Computed values

Na2InAsIBr5 (space group P1)
functional: DFT (r2SCAN)
ρ_calc: 3.849 g/cm3
average nearest-neighbor distance: 2.792 Å
lattice parameter a: 7.402 Å
unit-cell edge length b: 7.409 Å
unit-cell parameter c: 8.000 Å
average distance from the As site to its 6 nearest neighbors: 2.721 Å

YZr3Co6Al2 (space group R3m)
functional: vdW-DF3-opt1
average volume per atom: 14 A^3/atom

YPd5Sb (space group P4/mmm)
functional: SevenNet-0 (machine-learned potential)
B_0: 131 GPa

ScGeNO2 (space group Imma)
functional: MACE-MPA-0 (machine-learned potential)
average volume per atom: 10 A^3/atom